r²SCAN predicts that Pb2ZrTaO6 (space group P4/mmm) (at 12 GPa) has a DOS near E_F (about ±0.2 eV) of 0.418 states/eV per atom. r2SCAN+rVV10 predicts that Ni2CuAg intermetallic (space group F-43m, #216) (constrained to the Ni2CuSn lattice) has a DOS near E_F (about ±0.2 eV) of 1.056 states/eV per atom, a Fermi-surface average of v_F of 2.248 10⁵ m/s, an electron spin polarization in an energy window around E_F of -68.27 % and a max. atomic spin moment m_s of 0.559 μ_B. PW91 predicts that rock-salt MoC (constrained to the NbC lattice) has a DOS near E_F (about ±0.2 eV) of 0.731 states/eV per atom, a Fermi-surface average of v_F of 5.120 10⁵ m/s and a max. atomic spin moment m_s of 0.000 μ_B. LAK gives ReNb intermetallic (space group Pm-3m, #221) (external pressure of 4 GPa) a DOS near E_F (about ±0.2 eV) of 0.222 states/eV per atom and a Fermi-surface average of v_F of 7.905 10⁵ m/s. r²SCAN gives NiAgAsCl (space group R3m, #160) a DOS near E_F (about ±0.2 eV) of 0.668 states/eV per atom and a Fermi-surface average of v_F of 2.747 10⁵ m/s. r2SCAN+rVV10 gives CrPI (space group P-6m2, #187) a DOS near E_F (about ±0.2 eV) of 0.606 states/eV per atom, an electron spin polarization in an energy window around E_F of 99.98 % and a max. atomic spin moment m_s of 3.814 μ_B. SCAN gives lead bismuth tantalum oxide (Pb2BiTaO6) (space group P4/mmm, #123) a DOS near E_F (about ±0.2 eV) of 0.165 states/eV per atom. LDA gives lithium copper phosphide (LiCu2P2) (space group I4/mmm, #139) (+2.4% strain along the [001] axis, no transverse cell relaxation) a DOS near E_F (about ±0.2 eV) of 0.183 states/eV per atom, a strain energy E_s of 5.907 meV per atom and a stress along the uniaxial loading direction (positive for tension) of 5.480 GPa.